Computed values

Cs2KYNb2O8 (P3m1, No. 156) / HSE06 hybrid DFT (remark: doubtful: it includes the strain energy of another functional's geometry) / formation energy referenced to the P-3m1 phases of K3YNb2O8 and Cs3YNb2O8 0.018 meV atom⁻¹
CsK2YNb2O8 (P-3m1, No. 164) / r2SCAN meta-GGA (remark: doubtful: the cell and its end members may not have kept one structure) / formation energy referenced to the P-3m1 phases of K3YNb2O8 and Cs3YNb2O8 -13.08 meV atom⁻¹